Relaxed structures from a DFT study of these cases:
- C on N's site with added H near the interface of Al2O3 on GaN(0001)
- C on N's site near the interface of Al2O3 on GaN(0001)

They can include metastable forms and reference structures, such as a clean host or a free molecule. Learned potentials proposed many of the starting structures, and made any amorphous part.

A periodic cell (Al52CGa75H5N74O79, charge +2, net moment 2 μB), relaxed in r2SCAN:
286
Lattice="11.4785 0 0 -0.4415 11.47 0 -0.3313 -0.3754 23.6772" pbc="T T T"
N 7.853 5.492 0.038
N 0.791 10.073 0.033
N 8.728 2.452 0.106
N 2.52 3.996 0.062
N 10.943 4.778 0.111
N 6.529 0.162 0.222
N 0.329 1.675 0.175
N 4.745 6.255 0.166
N 1.679 7.051 0.245
N 6.959 8.545 0.151
N 3.9 9.353 0.181
N 10.037 7.826 0.293
N 9.147 10.881 0.274
Ga 5.15 1.475 0.66
Ga 2.154 2.184 0.672
Ga 10.468 2.999 0.745
Ga 7.341 3.735 0.659
Ga 4.3 4.462 0.734
Ga 2.539 10.616 0.73
Ga 8.29 0.721 0.829
Ga 1.215 5.231 0.777
Ga 9.567 5.999 0.789
Ga 6.547 6.745 0.765
Ga 3.474 7.565 0.805
Ga 0.336 8.346 0.822
Ga 5.66 9.819 0.814
Ga 10.96 11.322 0.775
Ga 8.677 9.079 0.877
N 2.117 2.181 2.647
N 5.184 1.429 2.657
N 10.499 2.949 2.707
N 7.388 3.723 2.664
N 4.305 4.477 2.7
N 1.224 5.242 2.728
N 9.609 6.003 2.745
N 6.526 6.776 2.729
N 3.433 7.546 2.749
N 2.54 10.604 2.701
N 10.954 11.347 2.721
N 8.281 0.672 2.759
N 0.354 8.308 2.763
N 8.722 9.077 2.805
N 5.644 9.841 2.755
Ga 3.434 0.916 3.329
Ga 0.365 1.666 3.317
Ga 8.712 2.465 3.332
Ga 5.638 3.201 3.321
Ga 2.549 3.951 3.333
Ga 6.506 0.169 3.358
Ga 10.935 4.731 3.358
Ga 7.84 5.487 3.353
Ga 4.761 6.257 3.351
Ga 1.671 7.018 3.381
Ga 10.059 7.788 3.384
Ga 6.956 8.556 3.398
Ga 3.868 9.339 3.365
Ga 0.798 10.088 3.391
Ga 9.18 10.871 3.384
N 6.517 0.164 5.308
N 3.43 0.913 5.292
N 0.366 1.645 5.273
N 8.709 2.443 5.287
N 5.644 3.211 5.285
N 2.548 3.949 5.289
N 10.923 4.705 5.321
N 7.849 5.507 5.309
N 4.757 6.274 5.307
N 1.662 7.005 5.337
N 10.065 7.787 5.341
N 6.966 8.575 5.341
N 3.866 9.335 5.317
N 0.792 10.072 5.338
N 9.187 10.868 5.335
Ga 10.488 2.887 5.843
Ga 5.188 1.435 5.939
Ga 7.403 3.731 5.939
Ga 4.312 4.485 5.915
Ga 6.525 6.787 5.949
Ga 8.282 0.662 5.952
Ga 2.108 2.176 5.953
Ga 1.22 5.202 5.963
Ga 9.611 6.003 5.961
Ga 3.427 7.549 5.954
Ga 0.35 8.291 5.989
Ga 8.742 9.081 5.963
Ga 5.631 9.857 5.955
Ga 2.547 10.61 5.969
Ga -0.522 11.351 5.979
N 10.545 2.753 7.825
N 8.311 0.691 7.906
N 5.189 1.451 7.886
N 2.102 2.184 7.925
H 11.183 3.556 7.858
N 7.431 3.752 7.892
N 4.331 4.505 7.863
N 9.543 6.085 7.923
N 6.528 6.823 7.892
N 3.444 7.593 7.9
N 0.352 8.294 7.947
N 8.747 9.118 7.913
N 5.643 9.894 7.899
N 2.541 10.625 7.919
N -0.501 11.312 7.937
C 1.17 5.26 7.973
Ga 8.73 2.47 8.545
Ga 5.654 3.228 8.506
Ga 4.766 6.304 8.497
Ga 6.971 8.622 8.524
Ga 3.886 9.373 8.548
Ga 6.53 0.208 8.557
Ga 3.453 0.917 8.587
Ga 2.621 3.948 8.555
Ga 7.806 5.544 8.582
Ga 1.725 7.069 8.624
Ga 10.042 7.867 8.599
Ga 0.815 10.055 8.629
Ga 9.194 10.889 8.583
Ga 0.403 1.553 8.654
Ga 10.906 5.162 8.806
N 5.643 3.261 10.425
N 4.783 6.332 10.415
N 6.503 0.266 10.5
N 3.41 0.93 10.532
N 8.761 2.474 10.465
N 2.613 3.977 10.506
N 7.812 5.549 10.537
N 10.072 7.765 10.55
N 6.992 8.679 10.451
N 3.868 9.391 10.48
N 9.226 10.896 10.526
N 0.353 1.635 10.623
N 1.715 7.055 10.603
N 0.808 10.023 10.585
N 10.865 4.787 10.658
Ga 7.401 3.731 11.062
Ga 4.4 4.571 11.082
Ga 1.266 5.238 11.057
Ga 6.506 6.889 11.093
Ga 3.507 7.611 11.113
Ga 8.768 9.126 11.116
Ga 5.641 9.942 11.079
Ga 8.292 0.686 11.178
Ga 5.157 1.529 11.175
Ga 2.132 2.206 11.216
Ga 10.485 2.93 11.164
Ga 2.546 10.614 11.22
Ga 0.343 8.25 11.292
Ga -0.507 11.266 11.324
Ga 9.502 6.061 11.354
H 8.345 0.643 12.71
O 6.591 7.416 12.846
O 4.78 1.953 12.938
O 7.324 3.361 12.869
O 4.796 4.795 12.915
O 1.135 5.036 12.867
O 3.902 7.529 12.901
O 9.08 8.972 12.934
O 5.334 10.029 12.885
O 1.836 2.456 13.035
O 10.403 3.011 13.084
O -0.245 10.712 13.107
O 2.553 10.835 13.088
O 9.014 6.145 13.171
O 0.218 7.847 13.176
Al 8.139 7.697 13.701
Al 5.609 3.313 13.753
Al 0.517 3.601 13.811
Al 5.303 8.417 13.826
Al 8.729 2.912 13.902
Al 4.054 6.084 13.925
Al 0.855 6.39 13.972
Al 4.155 10.928 13.956
Al 10.571 9.206 14.104
Al 1.138 11.129 14.329
Al 2.86 2.393 14.511
O 8.665 1.335 14.751
O -0.276 5.233 14.838
O 2.456 6.206 14.762
Al 9.346 5.749 14.948
O 6.967 8.646 14.87
O 5.551 0.495 15.011
O 4.129 3.599 14.985
O 4.255 9.448 14.98
O 5.094 6.878 15.075
O 9.641 7.642 15.116
O 3.073 0.728 15.193
O 0.438 0.777 15.208
O 6.667 2.988 15.219
O 8.975 4.033 15.19
O 0.707 9.602 15.234
O 9.446 10.263 15.233
O 1.384 3.138 15.35
Al 10.159 0.52 15.387
Al 7.038 1.186 15.599
O 7.537 5.964 15.677
Al 7.963 9.663 15.962
Al 6.505 7.339 16.147
Al 7.454 4.237 16.29
Al 4.515 0.855 16.502
Al 2.453 6.522 16.502
Al 0.64 2.01 16.648
Al -0.124 5.122 16.646
O 7.257 11.116 16.574
Al 4.327 3.97 16.718
Al 4.086 9.187 16.671
O 10.331 1.513 16.832
O 0.75 6.608 16.823
O 2.623 8.233 16.857
Al 0.968 9.034 16.887
O 9.75 5.841 16.969
Al 9.606 7.625 17.042
O 7.963 8.294 17.102
O 6.151 1.467 17.212
O 3.801 2.372 17.266
O 5.905 4.534 17.355
O 3.202 5.214 17.414
O 5.333 8.076 17.363
O 10.75 8.916 17.444
O 0.075 3.619 17.514
O 3.987 10.776 17.472
O 8.495 3.84 17.775
Al 9.515 2.461 18.039
Al 7.128 0.38 18.09
O 1.52 1.416 18.138
O 1.545 9.843 18.468
Al 9.052 5.371 18.704
O 8.48 1.19 18.773
Al 3.267 2.311 18.949
O 9.683 7.221 19.015
Al 5.065 7.682 19.069
Al 10.271 9.329 19.119
Al 1.533 -0.028 19.198
Al 5.877 4.638 19.179
O 5.903 10.8 19.263
O -0.632 11.042 19.301
Al 0.307 3.48 19.38
O 2.137 3.679 19.387
Al 2.914 5.328 19.373
O 4.635 6.014 19.42
O 1.649 6.645 19.438
O 3.742 8.817 19.444
O 8.683 10.134 19.383
Al 4.091 10.657 19.369
O 10.55 2.217 19.487
O 10.689 4.963 19.477
O 3.388 0.601 19.609
Al 1.935 8.448 19.647
Al 9.861 0.515 19.685
O 4.799 3.267 19.658
O 7.515 5.211 19.703
Al -0.212 6.676 19.831
O 6.495 8.093 19.942
Al 7.108 9.687 19.866
O 0.102 8.512 20.087
O 1.574 -0.291 21.138
O 0.519 3.61 21.314
O 3.026 5.152 21.305
O 3.978 10.622 21.334
O 9.323 0.639 21.419
O 6.712 2.068 21.35
Al 5.221 2.934 21.519
O 5.792 4.761 21.537
O 2.031 8.635 21.473
O 3.403 2.283 21.559
O 8.941 3.854 21.578
Al 7.586 5.129 21.628
O 10.782 6.324 21.572
O 7.228 9.757 21.641
Al 3.16 0.453 21.66
O 8.012 6.913 21.731
O 4.827 7.636 21.749
Al 2.226 3.641 21.831
O 10.019 9.261 21.751
Al 0.469 9.581 21.754
Al 8.333 2.131 21.887
Al 10.592 4.518 21.889
Al 6.625 8.065 21.878
Al 4.47 5.893 21.972
Al 3.659 8.997 21.993
Al 9.618 7.527 22.139
Al 8.755 10.476 22.126
H -0.027 1.28 22.831
H 6.225 -0.243 22.876
H 1.345 6.707 22.901
N 3.088 0.498 23.645
N 5.254 2.854 23.649

A periodic cell (Al52CGa75H5N74O79, charge +2, net moment 2 μB), relaxed in r2SCAN:
286
Lattice="11.4785 0 0 -0.4415 11.47 0 -0.3313 -0.3754 23.6772" pbc="T T T"
N 7.854 5.487 0.044
N 0.79 10.071 0.037
N 8.728 2.448 0.106
N 2.521 3.992 0.07
N 10.943 4.777 0.112
N 6.533 0.159 0.229
N 0.329 1.673 0.179
N 4.745 6.252 0.171
N 1.68 7.049 0.25
N 6.958 8.543 0.157
N 3.902 9.349 0.187
N 10.038 7.824 0.297
N 9.146 10.88 0.282
Ga 5.154 1.472 0.658
Ga 2.152 2.18 0.679
Ga 10.466 2.999 0.743
Ga 7.346 3.729 0.665
Ga 4.304 4.458 0.736
Ga 2.539 10.61 0.729
Ga 8.292 0.723 0.84
Ga 1.216 5.229 0.779
Ga 9.569 5.997 0.791
Ga 6.548 6.741 0.769
Ga 3.476 7.561 0.809
Ga 0.337 8.344 0.826
Ga 5.662 9.816 0.82
Ga 10.96 11.32 0.781
Ga 8.678 9.076 0.88
N 5.187 1.428 2.656
N 2.107 2.176 2.66
N 10.493 2.955 2.699
N 7.393 3.716 2.674
N 4.307 4.475 2.706
N 1.224 5.242 2.732
N 9.607 6.004 2.746
N 6.525 6.774 2.734
N 2.537 10.596 2.701
N 10.949 11.349 2.728
N 8.283 0.678 2.773
N 3.431 7.543 2.756
N 0.352 8.31 2.769
N 8.719 9.076 2.808
N 5.642 9.841 2.763
Ga 3.439 0.906 3.309
Ga 0.337 1.673 3.322
Ga 5.641 3.198 3.323
Ga 2.55 3.951 3.328
Ga 6.507 0.169 3.363
Ga 8.724 2.469 3.36
Ga 10.932 4.728 3.36
Ga 7.84 5.484 3.354
Ga 4.761 6.256 3.354
Ga 1.668 7.018 3.382
Ga 10.056 7.787 3.385
Ga 6.954 8.554 3.401
Ga 3.866 9.335 3.37
Ga 0.794 10.091 3.395
Ga 9.175 10.867 3.389
N 6.515 0.168 5.316
N 3.442 0.894 5.273
N 0.322 1.661 5.281
N 8.736 2.453 5.322
N 5.645 3.211 5.29
N 2.549 3.937 5.294
N 10.926 4.723 5.31
N 7.846 5.505 5.309
N 4.753 6.274 5.314
N 1.658 7.011 5.343
N 10.061 7.792 5.34
N 6.961 8.576 5.344
N 3.861 9.332 5.327
N 0.781 10.084 5.344
N 9.175 10.863 5.339
Ga 2.098 2.133 5.847
Ga 5.187 1.437 5.94
Ga 7.408 3.728 5.948
Ga 4.313 4.483 5.913
Ga 6.529 6.786 5.945
Ga 8.284 0.667 5.96
Ga 10.503 2.944 5.963
Ga 1.208 5.202 5.959
Ga 9.609 6.01 5.96
Ga 3.421 7.546 5.96
Ga 0.34 8.3 5.993
Ga 8.739 9.076 5.973
Ga 5.628 9.857 5.959
Ga 2.54 10.606 5.973
Ga 10.934 11.36 5.982
N 1.997 2.071 7.838
N 8.292 0.668 7.915
N 5.171 1.464 7.89
N 10.534 2.947 7.938
H 1.703 3.056 7.855
N 7.44 3.739 7.899
N 4.42 4.539 7.865
N 9.598 6.025 7.914
N 6.567 6.831 7.889
N 3.423 7.578 7.913
N 0.34 8.325 7.946
N 8.76 9.081 7.922
N 5.627 9.884 7.906
N 2.523 10.653 7.926
N -0.55 11.334 7.939
C 1.261 5.241 7.958
Ga 5.682 3.225 8.524
Ga 4.822 6.358 8.505
Ga 6.982 8.628 8.528
Ga 6.509 0.203 8.562
Ga 3.447 0.939 8.601
Ga 8.736 2.446 8.552
Ga 10.86 4.759 8.607
Ga 7.843 5.53 8.572
Ga 1.659 7.103 8.643
Ga 10.062 7.79 8.602
Ga 3.86 9.383 8.553
Ga 0.785 10.088 8.63
Ga 9.17 10.856 8.591
Ga 0.258 1.587 8.668
Ga 2.78 4.318 8.723
N 5.652 3.262 10.441
N 4.793 6.334 10.424
N 6.489 0.262 10.503
N 3.401 0.944 10.534
N 8.755 2.455 10.482
N 7.822 5.541 10.529
N 6.992 8.68 10.454
N 3.856 9.391 10.484
N 9.219 10.891 10.534
N 0.349 1.636 10.632
N 2.648 4.004 10.583
N 10.879 4.749 10.568
N 1.705 7.06 10.608
N 10.075 7.76 10.551
N 0.801 10.03 10.586
Ga 1.221 5.245 11.048
Ga 7.415 3.725 11.072
Ga 4.444 4.576 11.143
Ga 6.527 6.888 11.097
Ga 3.502 7.609 11.119
Ga 8.774 9.117 11.119
Ga 5.636 9.937 11.08
Ga 8.281 0.673 11.192
Ga 5.155 1.532 11.185
Ga 2.129 2.215 11.222
Ga 10.481 2.929 11.174
Ga 2.538 10.621 11.221
Ga 9.537 6.038 11.308
Ga 0.335 8.258 11.299
Ga -0.514 11.268 11.332
H 8.313 0.613 12.723
O 6.603 7.407 12.85
O 4.772 1.97 12.941
O 7.327 3.358 12.881
O 1.101 5.043 12.859
O 3.907 7.525 12.905
O 9.088 8.97 12.937
O 5.336 10.021 12.887
O 1.833 2.463 13.041
O 4.83 4.809 12.954
O 10.4 3.011 13.091
O 9.043 6.135 13.148
O -0.242 10.714 13.111
O 2.557 10.84 13.087
O 0.226 7.857 13.184
Al 8.157 7.684 13.696
Al 5.617 3.31 13.774
Al 0.512 3.604 13.819
Al 5.316 8.412 13.832
Al 8.729 2.906 13.911
Al 4.054 6.091 13.943
Al 0.848 6.391 13.975
Al 4.158 10.917 13.959
Al 10.577 9.208 14.106
Al 1.142 11.135 14.334
Al 2.858 2.395 14.518
O 8.667 1.327 14.755
O -0.275 5.228 14.846
O 2.451 6.2 14.766
Al 9.351 5.739 14.936
O 6.976 8.641 14.869
O 5.549 0.495 15.008
O 4.131 3.593 14.996
O 4.261 9.443 14.984
O 5.097 6.885 15.084
O 9.647 7.631 15.112
O 3.069 0.729 15.198
O 0.436 0.78 15.208
O 6.675 2.981 15.232
O 8.982 4.026 15.198
O 0.713 9.61 15.24
O 9.451 10.257 15.238
Al 10.16 0.514 15.392
O 1.383 3.139 15.357
Al 7.04 1.177 15.605
O 7.54 5.957 15.666
Al 7.968 9.657 15.963
Al 6.514 7.336 16.15
Al 7.461 4.235 16.298
Al 4.514 0.85 16.506
Al 2.445 6.514 16.511
O 7.257 11.108 16.576
Al 0.639 2.004 16.653
Al 4.331 3.965 16.729
Al -0.132 5.109 16.654
Al 4.088 9.177 16.675
O 10.331 1.499 16.841
O 0.747 6.587 16.84
O 2.619 8.228 16.857
Al 0.973 9.05 16.894
O 9.745 5.834 16.975
Al 9.615 7.618 17.04
O 7.97 8.284 17.1
O 6.151 1.456 17.215
O 3.803 2.367 17.273
O 5.911 4.532 17.361
O 3.206 5.211 17.419
O 5.339 8.072 17.368
O 10.756 8.911 17.445
O 0.063 3.606 17.521
O 3.986 10.769 17.472
O 8.497 3.834 17.783
Al 9.522 2.457 18.045
Al 7.131 0.373 18.095
O 1.52 1.41 18.141
O 1.55 9.843 18.475
Al 9.054 5.368 18.711
O 8.482 1.185 18.776
Al 3.27 2.308 18.956
O 9.688 7.221 19.019
Al 5.068 7.678 19.074
Al 10.269 9.318 19.122
Al 1.532 -0.03 19.206
Al 5.88 4.636 19.187
O 5.903 10.794 19.266
O -0.632 11.033 19.305
Al 0.308 3.473 19.388
O 2.136 3.676 19.387
Al 2.917 5.323 19.379
O 4.638 6.01 19.426
O 1.654 6.641 19.446
O 3.744 8.813 19.446
O 8.681 10.128 19.381
Al 4.091 10.653 19.371
O 10.552 2.209 19.497
O 10.691 4.959 19.482
O 3.389 0.598 19.613
Al 9.861 0.507 19.689
O 4.799 3.266 19.662
O 7.518 5.21 19.708
Al 1.938 8.445 19.653
Al -0.207 6.673 19.835
O 6.498 8.089 19.948
Al 7.108 9.684 19.872
O 0.105 8.51 20.091
O 1.574 -0.292 21.143
O 6.714 2.066 21.348
O 0.522 3.607 21.319
O 3.028 5.146 21.311
O 3.978 10.618 21.338
O 9.323 0.632 21.422
Al 5.225 2.931 21.526
O 5.794 4.758 21.541
O 2.033 8.634 21.478
O 3.405 2.279 21.563
O 8.943 3.85 21.581
Al 7.588 5.125 21.636
O 10.784 6.322 21.575
O 7.229 9.754 21.647
Al 3.161 0.45 21.665
O 8.014 6.91 21.738
Al 2.228 3.636 21.841
O 4.828 7.633 21.753
O 10.019 9.258 21.754
Al 0.469 9.579 21.758
Al 8.333 2.126 21.888
Al 10.594 4.516 21.892
Al 6.626 8.061 21.884
Al 4.472 5.889 21.977
Al 3.661 8.993 21.999
Al 9.62 7.524 22.143
Al 8.755 10.473 22.134
H -0.024 1.274 22.834
H 6.237 -0.249 22.884
H 1.346 6.706 22.906
N 3.088 0.496 23.652
N 5.257 2.852 23.653

A periodic cell (Al52CGa75H5N74O79, charge +2, net moment 2 μB), relaxed in r2SCAN:
286
Lattice="11.4785 0 0 -0.4415 11.47 0 -0.3313 -0.3754 23.6772" pbc="T T T"
N 7.85 5.499 0.041
N 0.786 10.089 0.039
N 8.729 2.458 0.107
N 2.518 4.007 0.076
N 10.941 4.788 0.119
N 6.53 0.175 0.225
N 0.328 1.687 0.186
N 4.744 6.267 0.158
N 6.958 8.556 0.151
N 3.899 9.37 0.182
N 1.677 7.064 0.253
N 10.035 7.835 0.295
N 9.147 10.891 0.284
Ga 5.147 1.484 0.66
Ga 2.15 2.194 0.685
Ga 7.344 3.74 0.659
Ga 4.307 4.474 0.73
Ga 2.535 10.629 0.732
Ga 8.29 0.733 0.838
Ga 10.464 3.007 0.751
Ga 1.213 5.244 0.784
Ga 9.562 6.009 0.79
Ga 6.545 6.756 0.76
Ga 3.479 7.579 0.796
Ga 0.331 8.362 0.823
Ga 5.662 9.832 0.812
Ga 10.958 11.338 0.791
Ga 8.675 9.089 0.88
N 5.177 1.437 2.66
N 2.105 2.201 2.667
N 10.493 2.966 2.714
N 7.392 3.725 2.668
N 4.314 4.493 2.698
N 1.221 5.263 2.748
N 9.6 6.014 2.749
N 6.523 6.791 2.725
N 3.441 7.568 2.739
N 2.533 10.623 2.706
N 10.95 11.374 2.742
N 8.281 0.684 2.77
N 0.348 8.329 2.767
N 8.721 9.089 2.81
N 5.647 9.854 2.754
Ga 3.425 0.934 3.335
Ga 5.64 3.207 3.311
Ga 2.559 3.972 3.318
Ga 10.931 4.745 3.337
Ga 7.824 5.495 3.344
Ga 4.76 6.275 3.342
Ga 6.502 0.182 3.356
Ga 0.349 1.696 3.35
Ga 8.715 2.474 3.354
Ga 1.679 7.052 3.355
Ga 10.054 7.799 3.382
Ga 6.954 8.569 3.398
Ga 3.869 9.364 3.352
Ga 0.791 10.109 3.398
Ga 9.176 10.882 3.392
N 6.507 0.172 5.311
N 3.412 0.94 5.303
N 0.345 1.69 5.32
N 8.698 2.424 5.314
N 5.663 3.195 5.28
N 2.612 3.959 5.277
N 10.683 4.666 5.289
N 7.783 5.508 5.3
N 4.744 6.292 5.307
N 1.709 7.092 5.303
N 10.061 7.792 5.342
N 6.967 8.585 5.347
N 3.878 9.388 5.31
N 0.782 10.09 5.349
N 9.186 10.874 5.347
Ga 5.179 1.433 5.946
Ga 4.398 4.477 5.918
H -0.053 4.908 5.94
Ga 8.266 0.652 5.962
Ga 2.098 2.205 5.979
Ga 10.437 2.857 5.994
Ga 7.407 3.719 5.951
Ga 9.489 6.058 5.978
Ga 6.506 6.804 5.953
Ga 3.482 7.632 5.953
Ga 0.341 8.307 5.997
Ga 8.746 9.091 5.976
Ga 5.643 9.874 5.959
Ga 2.538 10.635 5.975
Ga 10.952 11.372 5.994
Ga 1.713 5.39 6.096
N 8.289 0.65 7.92
N 5.173 1.444 7.897
N 2.093 2.209 7.94
N 10.492 2.916 7.943
N 7.418 3.727 7.903
N 4.336 4.508 7.866
C 1.204 5.265 7.943
N 9.58 6.014 7.915
N 6.542 6.812 7.895
N 3.449 7.596 7.901
N 0.355 8.295 7.948
N 8.775 9.079 7.928
N 5.641 9.879 7.907
N 2.533 10.63 7.925
N -0.069 -0.106 7.954
Ga 5.65 3.218 8.519
Ga 4.777 6.305 8.505
Ga 6.985 8.609 8.526
Ga 6.512 0.192 8.56
Ga 3.429 0.924 8.6
Ga 8.723 2.429 8.557
Ga 2.629 3.952 8.606
Ga 10.887 4.726 8.58
Ga 7.828 5.518 8.578
Ga 1.719 7.081 8.641
Ga 10.07 7.769 8.603
Ga 3.879 9.377 8.558
Ga 0.797 10.079 8.633
Ga 9.196 10.867 8.583
Ga 0.345 1.663 8.65
N 5.634 3.253 10.434
N 4.784 6.322 10.42
N 6.489 0.248 10.51
N 3.399 0.924 10.543
N 8.74 2.438 10.496
N 2.617 3.97 10.536
N 7.813 5.529 10.529
N 10.076 7.743 10.549
N 6.994 8.665 10.452
N 3.86 9.379 10.488
N 9.225 10.879 10.536
N 0.349 1.633 10.634
N 10.865 4.734 10.558
N 1.711 7.042 10.598
N 0.804 10.015 10.586
Ga 1.215 5.217 11.011
Ga 7.393 3.719 11.066
Ga 4.392 4.563 11.1
Ga 6.516 6.868 11.092
Ga 3.502 7.594 11.118
Ga 8.778 9.098 11.11
Ga 5.639 9.918 11.08
Ga 8.281 0.66 11.161
Ga 5.146 1.522 11.18
Ga 2.124 2.204 11.236
Ga 10.478 2.926 11.165
Ga 2.54 10.608 11.226
Ga 9.536 6.012 11.298
Ga 0.337 8.239 11.287
Ga -0.503 11.271 11.321
H 8.319 0.55 12.714
O 1.095 5.035 12.838
O 6.596 7.397 12.844
O 4.793 1.942 12.94
O 7.318 3.358 12.875
O 4.794 4.788 12.926
O 3.9 7.517 12.904
O 9.083 8.965 12.929
O 5.342 10.009 12.886
O 1.83 2.458 13.057
O 10.392 3.006 13.088
O 9.036 6.127 13.143
O -0.245 10.716 13.104
O 2.557 10.834 13.094
O 0.226 7.856 13.175
Al 8.152 7.675 13.687
Al 5.604 3.307 13.759
Al 0.502 3.605 13.809
Al 5.309 8.395 13.828
Al 8.724 2.917 13.9
Al 4.043 6.073 13.932
Al 0.845 6.382 13.953
Al 4.163 10.903 13.95
Al 10.576 9.203 14.095
Al 1.138 11.141 14.328
Al 2.833 2.404 14.545
O 8.65 1.311 14.7
O -0.283 5.229 14.832
O 2.44 6.194 14.76
Al 9.345 5.736 14.931
O 6.97 8.631 14.863
O 5.534 0.485 15.009
O 4.123 3.595 14.994
O 4.258 9.432 14.98
O 5.092 6.866 15.075
O 9.645 7.628 15.105
O 3.048 0.739 15.213
O 0.422 0.784 15.196
O 6.669 2.979 15.223
O 8.981 4.018 15.201
O 0.708 9.618 15.235
O 9.443 10.251 15.224
Al 10.147 0.508 15.367
O 1.357 3.152 15.367
Al 7.026 1.175 15.592
O 7.535 5.951 15.658
Al 7.961 9.652 15.955
Al 6.507 7.327 16.143
Al 7.456 4.231 16.297
Al 4.501 0.849 16.503
Al 2.432 6.508 16.506
Al 0.614 1.996 16.646
Al -0.144 5.089 16.641
O 7.259 11.114 16.561
Al 4.332 3.97 16.726
Al 4.077 9.172 16.67
O 10.3 1.491 16.817
O 0.744 6.549 16.862
O 2.601 8.227 16.851
Al 0.972 9.076 16.892
O 9.738 5.832 16.967
Al 9.616 7.616 17.031
O 7.968 8.281 17.093
O 6.143 1.454 17.206
O 3.799 2.373 17.271
O 5.91 4.535 17.361
O 3.212 5.217 17.418
O 5.33 8.067 17.36
O 10.757 8.91 17.438
O 0.013 3.585 17.521
O 3.975 10.766 17.466
O 8.49 3.836 17.783
Al 9.53 2.466 18.037
Al 7.132 0.378 18.084
O 1.503 1.409 18.127
O 1.547 9.854 18.474
Al 9.052 5.371 18.705
O 8.48 1.193 18.769
Al 3.269 2.319 18.954
O 9.687 7.224 19.011
Al 5.063 7.685 19.071
Al 10.263 9.319 19.115
Al 1.523 -0.02 19.203
Al 5.878 4.643 19.187
O 5.898 10.802 19.256
O -0.639 11.034 19.301
Al 0.299 3.475 19.389
O 2.125 3.682 19.371
Al 2.912 5.329 19.374
O 4.635 6.017 19.43
O 3.739 8.82 19.441
O 8.675 10.131 19.372
Al 4.084 10.662 19.363
O 10.55 2.205 19.498
O 10.688 4.962 19.481
O 1.654 6.649 19.451
O 3.381 0.609 19.606
Al 9.853 0.509 19.684
O 4.794 3.274 19.661
O 7.517 5.218 19.706
Al 1.932 8.452 19.651
Al -0.208 6.676 19.828
O 6.493 8.099 19.944
Al 7.102 9.695 19.868
O 0.1 8.515 20.087
O 1.567 -0.278 21.14
O 6.713 2.077 21.349
O 0.52 3.614 21.321
O 3.025 5.149 21.306
O 3.972 10.633 21.33
O 9.317 0.638 21.419
Al 5.221 2.94 21.526
O 5.792 4.767 21.535
O 2.027 8.649 21.476
O 3.398 2.291 21.561
O 8.943 3.86 21.583
Al 7.587 5.135 21.632
O 10.781 6.329 21.573
O 7.227 9.765 21.642
Al 3.154 0.462 21.663
O 8.011 6.921 21.733
O 4.824 7.647 21.749
Al 2.223 3.646 21.849
O 10.016 9.268 21.753
Al 0.463 9.593 21.756
Al 8.333 2.135 21.887
Al 10.592 4.525 21.896
Al 6.623 8.073 21.879
Al 4.469 5.901 21.963
Al 3.656 9.009 21.995
Al 9.617 7.533 22.14
Al 8.753 10.482 22.136
H -0.026 1.288 22.841
H 6.231 -0.227 22.88
H 1.337 6.715 22.909
N 5.254 2.862 23.65
N 3.082 0.512 23.65
